Simulation summary

Compound & Space group & Theory & Calculated bandgap [eV] \\
\hline
tetragonal BaO6SrZr2 & I4mm, no. 107 & HSE & 4.80 \\